Simulation summary

According to r2SCAN+rVV10, C20H20CoN6O10 in P-1 has a distance to the next valence band of its spin of 0.07 eV and a distance to the valence top of the other spin of 0.38 eV. At the DFT-r2SCAN level, YCuSn in P6₃/mmc shows a volume of 21.9 Å³ per atom. According to DFT-r2SCAN, Pd₃PtAl₃Ge in R3 has an electrons per atom (filled shells, Ge 4s) of 1.3, a band centre from the Fermi level (filled shells, Ge 4s) of -9.74 eV, an electrons per atom (filled shells, Ge 4p) of 2.8 and a band centre from the Fermi level (filled shells, Ge 4p) of -4.88 eV. At the r2SCAN+U level, Mg₄FeO₅ in P1̄ shows a bulk modulus of 168 GPa. In the lab, Mg0.8Fe0.2O (alloy, rock-salt, Fm-3m) shows a bulk modulus of 158 GPa (300 K, isothermal, second-order Birch-Murnaghan fit, X-ray diffraction).